DFT results

| Compound | Space group | Theory | Remark | Energy of mixing from Ge and C in the Fd-3m structure [meV/atom] |
|---|---|---|---|---|
| Ge5C3 | #215 | DFT-LDA | doubtful: it includes the strain energy of another functional's geometry | 636.6 |
| zinc-blende GeC | - | GFN1-xTB (tight binding) | - | 1050 |